Simulation summary

formula & space group & case & theory & remark & result \\
\hline
TiAu3Zn2 & P4/mmm & (110) surface, 10.8 Å film & LDA & doubtful & spin polarisation near the Fermi level 1.68 % \\
EuHg & Pm-3m & (110) face, t_film = 10.7 Å & HSE06 & - & spin polarisation near the Fermi level -2.80 %; highest spin magnetic moment among all atomic sites 7.059 Bohr magnetons \\
RhCu2 & P-3m1 & Fe substituting for Rh, 1 in 9 & rev-vdW-DF2 & doubtful & spin polarisation near the Fermi level -6.81 %; total spin magnetic moment of the cell 3.115 Bohr magnetons \\
FeZn2 & Cmcm & (001) face, t_film = 6.3 Å & PBEsol & doubtful & spin polarisation near the Fermi level -42.73 % \\
TaFe4Al3 & P4/mmm & (110) surface, 4.1 Å film & r2SCAN & doubtful & spin polarisation near the Fermi level -5.75 % \\
tetragonal SrCuO2 & - & Fe_{Cu} defect, on 1 of 8 sublattice sites & r2SCAN+rVV10 & - & spin polarisation near the Fermi level 35.17 %; total spin magnetic moment of the cell 2.911 Bohr magnetons; highest spin magnetic moment among all atomic sites 2.918 Bohr magnetons \\
ScZnVO4 & Imma & N_{O} defect (next to 2 Sc, 1 V and 1 Zn), on 1 of 16 sublattice sites & r2SCAN & - & spin polarisation near the Fermi level 99.87 %; total spin magnetic moment of the cell 7 Bohr magnetons; highest spin magnetic moment among all atomic sites 1.640 Bohr magnetons \\
Zr10FeSb5 & C2 & Sc substituting for Zr (6-fold site), 1 in 20 & HSE06 & doubtful: the cells may be in different spin or electronic states, so their differences needn't come from the stated change & spin polarisation near the Fermi level -7.91 %; total spin magnetic moment of the cell 5.304 Bohr magnetons \\